DFT results

tetragonal Sc2TaNbO8 (space group I-4, no. 82); r2SCAN+rVV10; directional harmonic mean hole mass ⟨1/m_h*⟩⁻¹ 1.758 mₑ
LiCuIn2S4 (space group I-4); DFT (PBE); directional harmonic mean hole mass ⟨1/m_h*⟩⁻¹ 0.469 mₑ; G_VRH 21.04 GPa; VRH Young's modulus 55.24 GPa; elastic stiffness coefficient c11 63.97 GPa; elastic stiffness coefficient c12 40.26 GPa
tetragonal TiSiO4 (titanium orthosilicate) (space group I41md, no. 109); DFT (PBEsol); directional harmonic mean hole mass ⟨1/m_h*⟩⁻¹ 1.532 mₑ
monoclinic ordered WS1.25Se0.75 (space group Pm, no. 6), +3% (001) biaxial strain, out-of-plane dimension fixed; GFN1-xTB (tight binding) (remark: doubtful: it relaxed to a cell whose proportions differ from the given one's by over 8%); directional harmonic mean hole mass ⟨1/m_h*⟩⁻¹ 0.638 mₑ; strain energy per atom 21.29 meV atom⁻¹; mean in-plane stress (negative in compression) 6.062 GPa
rhombohedral Cu3TeS3Cl (space group R3m, no. 160); DFT (PBEsol); directional harmonic mean hole mass ⟨1/m_h*⟩⁻¹ 0.842 mₑ
rhombohedral Cd4BeTe5 (space group R3m, no. 160); DFT (PBEsol); directional harmonic mean hole mass ⟨1/m_h*⟩⁻¹ 0.190 mₑ
orthorhombic SnZr2SiO8 (space group Cmm2, no. 35); DFT (PBEsol); directional harmonic mean hole mass ⟨1/m_h*⟩⁻¹ 2.056 mₑ
monoclinic LiAgN2O4 (space group Cm, no. 8); DFT (PBE) (remark: doubtful); directional harmonic mean hole mass ⟨1/m_h*⟩⁻¹ 2.245 mₑ
MgZnO2 (space group Pmmn), +3.6% uniaxial strain along [001]; DFT (PBE); directional harmonic mean hole mass ⟨1/m_h*⟩⁻¹ 1.354 mₑ; strain energy per atom 8.202 meV atom⁻¹; uniaxial tensile stress (negative in compression) 7.319 GPa
monoclinic TiSi2O6 (space group C2, no. 5); DFT (r2SCAN) (remark: doubtful); directional harmonic mean hole mass ⟨1/m_h*⟩⁻¹ 2.760 mₑ
triclinic Ag2MgHgAs2S6 (space group P1, no. 1), -1.5% strain applied along the [100] axis; mBJ; directional harmonic mean hole mass ⟨1/m_h*⟩⁻¹ 1.290 mₑ
R-Nb2O5 (space group C2/m); DFT (PBE); directional harmonic mean hole mass ⟨1/m_h*⟩⁻¹ 1.980 mₑ
orthorhombic Ga2AlPSb2 (space group Imm2, no. 44); rSCAN; directional harmonic mean hole mass ⟨1/m_h*⟩⁻¹ 0.112 mₑ
rhombohedral BaSrTi2O6 (BST 50/50) (space group R3m, no. 160), (0001) biaxial strain, ε = -1%; DFT (PBEsol) (remark: doubtful); directional harmonic mean hole mass ⟨1/m_h*⟩⁻¹ 1.121 mₑ
MgZn2S2Se (space group P3m1); DFT (PBEsol); directional harmonic mean hole mass ⟨1/m_h*⟩⁻¹ 0.335 mₑ
tetragonal KLaHf2O6 (space group P4/mmm, no. 123); DFT (PBE) (remark: doubtful); directional harmonic mean hole mass ⟨1/m_h*⟩⁻¹ 1.570 mₑ
rhombohedral ordered Sn0.75Si0.25O2 (space group R-3, no. 148); DFT (PBEsol) (remark: doubtful: the k-points may have missed a band edge, or a crossing of bands); directional harmonic mean hole mass ⟨1/m_h*⟩⁻¹ 3.210 mₑ
orthorhombic Ta2O5 (ditantalum pentoxide) (space group Pmm2, no. 25), (001) biaxial strain, ε = -1%; DFT (PBE); directional harmonic mean hole mass ⟨1/m_h*⟩⁻¹ 1.924 mₑ; strain energy per atom 3.065 meV atom⁻¹; mean in-plane stress (negative in compression) -3.593 GPa
tetragonal Ca8Sb4OH2 (space group I4/mmm, no. 139); vdW-DF; directional harmonic mean hole mass ⟨1/m_h*⟩⁻¹ 0.371 mₑ
monoclinic ordered Cd0.5Zn0.5S (space group Cm, no. 8), +0.5% strain applied along the [001] axis; DFT (PBEsol); directional harmonic mean hole mass ⟨1/m_h*⟩⁻¹ 0.320 mₑ; strain energy per atom 0.100 meV atom⁻¹; uniaxial tensile stress (negative in compression) 0.355 GPa
rhombohedral Cs2Zn3ZrF12 (space group R-3m, no. 166); DFT (PBE) (remark: doubtful); directional harmonic mean hole mass ⟨1/m_h*⟩⁻¹ 1.438 mₑ
Ga3AlAs3P (space group Amm2); DFT (PBEsol); directional harmonic mean hole mass ⟨1/m_h*⟩⁻¹ 0.146 mₑ
PbTiO3, sheet; r2SCAN+rVV10 (remark: doubtful); directional harmonic mean hole mass ⟨1/m_h*⟩⁻¹ 2.054 mₑ; mean 2D Young's modulus 100.8 N/m
Ga3Al5As8 (space group P3m1); DFT (PBEsol); directional harmonic mean hole mass ⟨1/m_h*⟩⁻¹ 0.194 mₑ
hexagonal MoSeTe (space group P63mc, no. 186); PBE+D3(BJ); directional harmonic mean hole mass ⟨1/m_h*⟩⁻¹ 1.082 mₑ; G_VRH 41.73 GPa; VRH Young's modulus 99.36 GPa; elastic stiffness coefficient c11 159.7 GPa; elastic stiffness coefficient c12 34.29 GPa
rhombohedral MgCd3Zn3Se7 (space group R3m, no. 160), +4.5% (0001) biaxial strain, out-of-plane dimension fixed; DFT (PBEsol); directional harmonic mean hole mass ⟨1/m_h*⟩⁻¹ 0.765 mₑ; strain energy per atom 34.74 meV atom⁻¹; mean in-plane stress (negative in compression) 4.611 GPa
trigonal Zr2N2S (space group P-3m1, no. 164), (11-20) biaxial strain, ε = +2.4%; DFT (PBEsol); directional harmonic mean hole mass ⟨1/m_h*⟩⁻¹ 0.418 mₑ; strain energy per atom 13.14 meV atom⁻¹; mean in-plane stress (negative in compression) 6.222 GPa
tetragonal ordered Ge0.5Si0.5O2 (space group I-4m2, no. 119); DFT (PBE); directional harmonic mean hole mass ⟨1/m_h*⟩⁻¹ 2.630 mₑ
tetragonal strontium magnesium tungstate, (001) biaxial strain, ε = -1%; DFT (PBE) (remark: doubtful); directional harmonic mean hole mass ⟨1/m_h*⟩⁻¹ 2.047 mₑ
orthorhombic InGaAlAs3 (space group Imm2, no. 44); DFT (PBE) (remark: doubtful: the gap is so narrow that the bands may be inverted); directional harmonic mean hole mass ⟨1/m_h*⟩⁻¹ 0.066 mₑ
triclinic CaCd2ZnO4 (space group P1, no. 1); DFT (PBE) (remark: doubtful); directional harmonic mean hole mass ⟨1/m_h*⟩⁻¹ 0.583 mₑ
orthorhombic BaCaZr2O6 (space group Pmm2, no. 25); DFT (PBEsol) (remark: doubtful); directional harmonic mean hole mass ⟨1/m_h*⟩⁻¹ 1.866 mₑ